DFT results

Formula  Space group  System  Functional  Result
Nb₃Mo  Fm3̄m, #225  -  r2SCAN  calculated VBM–CBM gap 0.00 eV
CaSnTa₂O₈  C2/c, #15  spin polarisation off  r2SCAN+rVV10  enthalpy of formation -2.98 eV/atom